Simulation summary

crystal & symmetry & case & functional & remark & near-Fermi-level density of states (DOS, window half-width ≈ 0.2 eV) [states/eV per atom] \\
\hline
monoclinic ordered MoSe0.5Te1.5 & Pm & - & r²SCAN+D3(BJ) & - & 0.245 \\
orthorhombic MgNiSn2 intermetallic & Cmmm & (100)-oriented surface, t_film = 6.9 Å & r²SCAN+rVV10 & doubtful & 0.616 \\
PdAuNiSn2 & P3m1 & (11-20) surface, 4.4 Å film & r2SCAN & doubtful & 0.541 \\
RuCrP2 & Pmc21 & (010) surface, 12.2 Å film & HSE06 & - & 0.403 \\